Calculated properties

Task: estimate the SOGGA11 result for SrOsRuO6 [#149].
Answer: formation energy from the elements -1.19 eV atom⁻¹